Simulation summary

According to r2SCAN, the (10-11) surface of FeRh4Si2 (R-3m) (3.5 Å film) (remark: doubtful) has a spin polarisation near the Fermi level of -16.90 %.
At the r2SCAN level, a substitutional rhenium impurity at the indium site in orthorhombic LaInO₃ (No. 62) (Re doping level: 12.5%) shows a theoretical widest gap near the Fermi level of 2.255 eV and a theoretical gap between filled and empty levels of 0.480 eV.
According to r2SCAN, a (110)-oriented VMo₃ surface (No. 225) (slab thickness = 8.7 Å) has a mean distance to the nearest neighbour of 2.616 Å, a distance between the film's outermost nuclei of 6.467 Å and a shortest distance between two atoms of 2.594 Å.
According to BEEF-vdW, Ir substituting for Ru (site 1 of 2) in Ca2Ru2O7 (Imma) (1 in 8) (remark: doubtful: it includes the strain energy of another functional's geometry) has a substitution energy of 0.90 eV.